Ag4AlIn3Sr2 (space group P-4m2); SOGGA11; density of electronic states g(E) within roughly 0.4 eV on either side of the Fermi level 0.498 states/eV per atom
hcp Sn (space group P63/mmc), (11-20) surface, 10.1 Å film; vdW-DF2 (remark: doubtful); density of electronic states g(E) within roughly 0.2 eV on either side of the Fermi level 0.582 states/eV per atom
Ta8Pt (space group I4/mmm), neutral Ta vacancy (14-fold site), 27-atom cell, Ta-rich; HSE06 hybrid DFT (remark: doubtful: it includes the strain energy of another functional's geometry); defect formation enthalpy ΔHf 3.22 eV
N2OTi6 (space group P-31m); SevenNet-l3i5 (machine-learned potential); atomic volume 12.6 Å^3/atom
Ta5B2Ge (space group I4/mcm); rev-vdW-DF2; density of electronic states g(E) within roughly 0.4 eV on either side of the Fermi level 0.347 states/eV per atom
Ti3TaCoAl5 (space group P4mm), neutral Co-on-Ti antisite (site 3 of 3), 40-atom cell; optPBE-vdW; density of electronic states g(E) within roughly 0.4 eV on either side of the Fermi level 0.712 states/eV per atom; spin polarization ratio near the Fermi energy -2.34 %; maximum spin magnetic moment on a single atom 1.265 μB
Cd2HgTe5Zn2 (space group Cm), substitutional In impurity at the Cd site (site 1 of 2), 1 in 6; r2SCAN+rVV10; calculated largest eigenvalue gap in the neighborhood of the Fermi level 0.518 eV; calculated HOMO-LUMO gap 0.000 eV
Mo2NbV5 (space group I4/mmm), neutral Nb vacancy defect, 32-atom cell; rVV10; density of electronic states g(E) within roughly 0.4 eV on either side of the Fermi level 1.321 states/eV per atom
GaGe2MgSr (space group I-4m2), (100) slab, 8.6 Å film; HSE12s (remark: doubtful: it includes the strain energy of another functional's geometry); E_surf 0.78 J/m2
CaN4Sr (space group C2), substitutional Ba impurity at the Ca site, 25% Ba; HSE06 hybrid DFT; density of electronic states g(E) within roughly 0.4 eV on either side of the Fermi level 0.355 states/eV per atom
Ca2MgO3 (space group P-3m1); rev-vdW-DF2; calculated Eg^dir 4.429 eV
AuInMg2 (space group P4/mmm), substitutional Cu impurity at the Mg site, 1 in 16; MS-B86bl (remark: doubtful: it includes the strain energy of another functional's geometry); substitution energy E_sub 1.03 eV
Fe4Hf5Pd (space group P4/mmm); PET-OMat-S (machine-learned potential); incompressibility 158 GPa
Ge2HfNi2 (space group P4/nmm), (100) slab, 7.5 Å film; r2SCAN-L; density of electronic states g(E) within roughly 0.2 eV on either side of the Fermi level 0.613 states/eV per atom
Ni2Pt3Sc (space group Cmmm); r2SCAN meta-GGA; ρ 13.42 g/cc; mean nearest-neighbor separation 2.558 Å; lattice parameter a 4.831 Å; unit-cell edge length b 8.885 Å; c-axis lattice parameter 4.309 Å; average distance d_avg from Ni to the 6 nearest atoms 2.501 Å
Ag3Al2Sr (space group Cmcm); HSE06 hybrid DFT; density of electronic states g(E) within roughly 0.4 eV on either side of the Fermi level 0.330 states/eV per atom
NiSi3Y2 (space group P6/mmm); GGA-PBEsol; density of electronic states g(E) within roughly 0.4 eV on either side of the Fermi level 0.389 states/eV per atom
AuBi2Cu3Sn2 (space group P3m1), (11-20) slab, 10.7 Å film; r2SCAN meta-GGA; E_surf 0.68 J/m2
GaMg8 (space group I4/mmm); GGA-PBEsol; elastic stiffness coefficient c33 55.09 GPa; elastic stiffness coefficient c44 24.02 GPa; Poisson's ratio (Voigt–Reuss–Hill average) 0.296; polycrystalline longitudinal elastic wave velocity vl 5.333 km s⁻¹; shear sound speed (polycrystalline) 2.869 km s⁻¹; Debye characteristic temperature from elastic data 343.0 K
Hf4Ni3P8 (space group P-4m2), substitutional Te impurity at the P site (site 3 of 4), 12.5% Te; HSE06 hybrid DFT; density of electronic states g(E) within roughly 0.4 eV on either side of the Fermi level 0.239 states/eV per atom
alpha-Li2O, (311) slab, 13.8 Å film; DFT-LDA; CBM depth below vacuum 1.72 eV
Al4Ir3 (space group R-3m), neutral Al vacancy defect (11-fold site), 28-atom cell, Al-rich; r2SCAN meta-GGA; defect formation enthalpy ΔHf 3.92 eV
Sc2CrSbO8 (space group Cmmm); GGA-PBEsol; maximum spin magnetic moment on a single atom 0.940 μB
Al2HfSc4 (space group R-3m), (0001) slab, 21.8 Å film; GGA-PBEsol; density of electronic states g(E) within roughly 0.2 eV on either side of the Fermi level 1.219 states/eV per atom